Simulation summary

Formula & Space group & Method & Remark & ΔH$_{f}$ [eV atom⁻¹] \\
\hline
Sc$_{2}$WB$_{6}$ (scandium tungsten boride) & P6/mmm, no. 191 & PBEsol & - & -0.84 \\
AgAsO3 & C2/m & SevenNet-0 (machine-learned potential) & - & -0.90 \\
Al$_{3}$BaGaO$_{8}$Sr & P3, no. 143 & rMS-RPBEl & - & -2.74 \\
Al$_{4}$AsN$_{3}$ & Pmm2, no. 25 & PET-MAD-S 1.6 (machine-learned potential) & - & -1.11 \\
BaSr$_{2}$CaO$_{4}$ (barium strontium calcium oxide) & Cmmm, no. 65 & HSE06 & - & -2.72 \\
HgSeTe$_{4}$Zn$_{4}$ & I$\bar{4}$, no. 82 & MACE-MPA-0 (machine-learned potential) & - & -0.46 \\
TaNb$_{4}$ intermetallic & I4/mmm, no. 139 & HSE06 & doubtful: it includes the strain energy of another functional's geometry & 0.00 \\
ScGaN$_{2}$ (scandium gallium nitride) & P4mm, no. 99 & r2SCAN & - & -1.14 \\
F$_{2}$LaLu$_{3}$N$_{2}$Se$_{2}$ & Cm, no. 8 & r2SCAN & - & -2.59 \\
MgB2F8 & C2/m & PET-MAD-S 1.6+D3(BJ) (machine-learned potential) & - & -3.32 \\
Ba$_{6}$SSe$_{4}$Te & C2/m, no. 12 & PBEsol & - & -2.03 \\
CaAuBi intermetallic & P6$_{3}$mc, no. 186 & HSE06 & doubtful: it includes the strain energy of another functional's geometry & -0.73 \\
Al$_{2}$As$_{4}$BGa & P3m1, no. 156 & PET-OMAD-S (machine-learned potential) & - & -0.14 \\
SiZr2TiO8 & Cmm2 & vdW-DF-cx & doubtful: it includes the strain energy of another functional's geometry & -3.25 \\
Ga5As2Sb3 & I-4m2 & r2SCAN & - & -0.29 \\
Hf$_{2}$Ag intermetallic & I4/mmm, no. 139 & PET-OMAD-S (machine-learned potential) & - & -0.13 \\